First-principles data

1. Na₂MnUN₄ in P2/m: r2SCAN electron mass (along b) 0.88 m_e, electron mass (along a) 2.3 m_e
2. CsUBr₆ (cesium hexabromouranate(V)) in R3̄m: r²SCAN+U electron mass (in the ab plane) 3.5 m_e, electron mass (along c) 39 m_e
3. NaYZrS₄ in P2/m: r2SCAN electron mass (along b) 0.34 m_e, electron mass (at 4° from [101]) 1.0 m_e, electron mass (along [10−1]) 5.6 m_e
4. Na₃La₂NpSe₆ in C2/m: r²SCAN+rVV10 electron mass (at 3° from a) 0.56 m_e, electron mass (along b) 0.57 m_e, electron mass (at 3° from the normal to the ab plane) 0.65 m_e
5. RbK₂H₃ in Immm: r2SCAN electron mass (along a) 0.45 m_e, electron mass (along b) 0.53 m_e, electron mass (along c) 0.67 m_e
6. Rb₂BeGeBr₆ in R3: r²SCAN+rVV10 electron mass (in the ab plane) 0.47 m_e, electron mass (along c) 0.54 m_e
7. ordered Ca₃Sb₁.₅As₀.₅ in P2₁/c: r²SCAN+rVV10 electron mass (along b) 0.90 m_e, electron mass (at 4° from a) 0.99 m_e, electron mass (at 4° from the normal to the ab plane) 1.0 m_e
8. BaZnO₂ (barium zinc oxide) in Pnma: r2SCAN electron mass (along a) 0.41 m_e, electron mass (along b) 0.47 m_e, electron mass (along c) 0.47 m_e